Calculated properties

Task: estimate the r2SCAN meta-GGA result for PdPtNi2Ge2 (palladium platinum nickel germanide) in #11 (superlattice period 2 + 2).
Answer: ΔH_f -0.4 eV per atom